OH⁻ attack on a Si(OH)2F-OSiH3 cluster representing SiO2 with Si–O bond rupture in aqueous medium, 6 further explicit waters, etchant at 1 mol/L, associative path by ωB97M-V/SMD//B3LYP-D4 (remark: this method missed its lab check; in ωB97M-V/SMD it lies below a neighboring minimum, so is no barrier from that side) -> ΔG of TS2 vs. separated reactants (H transfer, 25 °C) 23.5 kJ/mol, Gibbs free energy of TS3 (2 H transfers) relative to the separated reactants at 25 °C 22.7 kJ/mol
third intermediate in the aqueous cleavage of the Si-O bond of Si(NH2)3-OSiH3 (a cluster model of silicon oxynitride) by F⁻ with NH4⁺, 3 further explicit waters, etchant at 1 mol/L, its parts already together, associative path; at this point: adduct by B3LYP-D4/C-PCM -> distance between the central Si and the leaving O 1.748 Å, silicon–fluorine distance in the new bond 1.747 Å, bond angle between the newly attached and departing groups 90 degrees
AlN, pair made of a substitutional Li impurity at the Al site and a substitutional Mg impurity at the Al site, charge -1, spin 1, about Cs symmetry, nucleus: Al with 4 N at 1.87 to 1.91 Å, 5.0 Å from the atom with the most spin by PBEsol on HSE06 geometries (remark: the isotropic part lacks core polarization) -> ²⁷Al isotropic hyperfine coupling constant -8.73 MHz, ²⁷Al anisotropic hyperfine constant b (A∥ = a + 2b) 0.51 MHz
(001)Si/Si3N4 structure, N atom (bonded to 2 Si at 1.66 to 1.67 Å with an angle of 128°; 2.5 Å from the defect's centre; 0.3 Å into the amorphous Si3N4 from the interface) at interstitial H (charge -1; 0.8 Å into the Si from the interface) in a stack by PBEsol ΔSCF on HSE06 geometries (remark: atoms' shifts narrowly missed their lab check; one small model of the interface) -> N 1s BE shift vs. the same atom without the defect -1.98 eV, initial-state contribution to the N 1s core-level shift relative to the same atom without the defect -2.04 eV, screening part of the defect-induced N 1s core-level shift (same atom, with vs. without the defect) 0.06 eV
zircon (ZrSiO4), substitutional Ta impurity at the Si site by DD-RSH-CAM -> shortest Ta–O bond length, q = +1 1.80 Å, Ta displacement from the ideal lattice site, charge state +1 0.00 Å, shortest Ta–O bond length, q = 0 1.86 Å, Ta displacement from the ideal lattice site, charge state 0 0.00 Å, shortest Ta–O bond length, q = -3 1.88 Å, Ta displacement from the ideal lattice site, charge state -3 0.21 Å
reaction Rh(acac)(cod)* + O* → Rh(cyclo[CCH2CH2CHCHCH2CH2CH])(acac)* + OH* on Rh(211), acac: acetylacetonate, cod: 1,5-cyclooctadiene by optB88-vdW//rev-vdW-DF2 (remark: the same calculation in rev-vdW-DF2 missed its lab check) -> transition-state energy relative to the separately adsorbed reactants 1.27 eV
shorted FeCAP made of (001)-oriented Pca21 Hf0.5Zr0.5O2 and (111)-oriented, titanium-terminated TiN electrodes, 8 cation planes thick, ordered alloy, rock-salt TiN strained to fit the film, abrupt single-domain model, polarization counted from cubic fluorite, with W in place of the metal of the electrode's first plane at its top interface, polarized away from the top interface by RPBE on r²SCAN+rVV10 geometries (remark: the same calculation in HSE06 missed its lab check; the film became distorted at an interface) -> conduction-band offset from the electrode Fermi level (P away from the interface) 1.18 eV, electron barrier height for polarization directed toward the interface 0.32 eV, hole SBH at the interface on the tail side of the polarization vector 2.94 eV, hole Schottky barrier height with polarization pointing toward the interface 3.79 eV
W in Pm-3n, vacancy-assisted Sc migration, on W's site, paired with a vacancy of W by r2SCAN -> Bader charge on Sc in the most stable configuration 1.51 e, local magnetic moment on Sc in the most stable configuration 0 μ_B, relaxation volume Ω_rel of the lowest-energy state -3.3 Å³, shortest Sc–W interatomic distance in the most stable configuration 2.75 Å
monoclinic HfO2 in P21/c, pair made of a substitutional Ca impurity at the Hf site and a Cu interstitial defect, charge 0, spin 1/2, about C1 symmetry, nucleus: O with 1 Cu at 1.90 Å, 2 Hf at 2.05 to 2.13 Å and 1 Ca at 2.32 Å, 1.9 Å from the atom with the most spin by r²SCAN on HSE06 geometries (remark: in a test radical the isotropic part was over 25% off the all-electron value) -> ¹⁷O A_iso -37.8 MHz, anisotropic ¹⁷O hyperfine coupling constant b (A∥ = a + 2b) -18.2 MHz
hafnon (HfSiO4), pair made of a substitutional F impurity at the O site and a substitutional P impurity at the Si site, charge +1, spin 1/2, about Cs symmetry by DD-PBE0 on HSE06 geometries (remark: this charge is never the stable one) -> total spin population on the F atoms 0.00 electrons, total spin population on the Hf atoms 0.02 electrons, total spin population on the O atoms 0.45 electrons, total spin population on the P atoms 0.50 electrons, total spin population on the Si atoms 0.02 electrons
amorphous indium-zinc oxide (1:3 In:Zn), O atom (bonded to 2 In and 2 Zn; 3.34 Å from the defect) at an O vacancy (charge +2; the missing O was bonded to 1 In and 3 Zn; nearest metals Zn at 2.1 Å, Zn at 2.1 Å, In at 2.5 Å, Zn at 2.8 Å and In at 3.3 Å) by LAK on r²SCAN geometries (remark: such values missed their lab check; a learned potential made the glass) -> NQCC C_Q for ¹⁷O 3.60 MHz
SiC in F-43m, oxygen on the carbon sublattice at the Si-core 90° Shockley partial dislocation, Burgers vector 1/6⟨112⟩, line along ⟨110⟩, glide plane (111), core structure: glide set, with the double-period reconstruction, one defect per 12.3 Å of line by HSE06 on r²SCAN geometries (remark: the same calculation in r2SCAN missed its lab check in Si) -> binding energy to the dislocation in charge state +2 (positive = attractive) 0.76 eV, binding energy to the dislocation in charge state +1 (positive = attractive) 1.07 eV, binding energy to the dislocation in charge state 0 (positive = attractive) 1.66 eV
Ti3SiC2 in P63/mmc, Li migration by the vacancy mechanism, on Si's site, paired with a vacancy of Si by r2SCAN -> net Bader charge of the Li atom in the transition state 0.81 e, transition-state lithium magnetic moment 0 μ_B, relaxation volume at the saddle point 4.3 Å³, shortest Li-Si interatomic distance at the saddle point 2.40 Å, shortest Li-Ti interatomic distance at the saddle point 2.52 Å
amorphous SiOCN with 11 at.% H (Si40O40N18C10H14 model), reaction Si-C + H2S → Si-SH + H-C of one molecule with one Si-C bond, at one 2.03 Å bond picked for a low transition state, with the attacked Si bonded to 1 O, 1 N and 2 C, and the leaving C to 4 Si at angles of 99°, 115° and 116° to the bond by PBE0-D3(BJ) on r²SCAN+rVV10 geometries (remark: the glass is a bond-switching model; the highest of 2 saddles) -> theoretical E_g(Γ) at the transition state 4.16 eV
monoclinic Ga2O3, pair made of a substitutional Fe impurity at the Ga site and a substitutional Si impurity at the Ga site, in its lowest form at each charge by r2SCAN (remark: the pair may not be bound; the supercell may bias an open shell's anisotropy; not checked against measurements) -> dΔE_f/dε for (001) in-plane biaxial strain (positive in tension), q = +2, ε_F = 0 at the VBM 89 meV/%, strain coefficient of the formation energy for uniaxial stress along [100], tension positive, charge state q = +2, E_F = VBM 38 meV/%
the aqueous cleavage of the Ti-O bond of Ti(OH)3-OTi(OH)3 (a cluster model of TiO2) by HF2⁻ with NH4⁺, 3 further explicit waters, etchant at 1 mol/L, its parts already together, a path on which the metal first binds the new group by ωB97M-V/SMD//B3LYP-D4 (remark: this method missed its lab check; includes the metal's uptake of water; the metal may hold too few waters; forms with a further bridge, which can be much lower, were left out) -> electronic energy of the third intermediate relative to the separated reactants, with the bond whole and a new group other than water on the metal -148.1 kJ/mol, relative electronic energy of TS4 (Ti–O bond breaking, separated reactants set to zero) -107.6 kJ/mol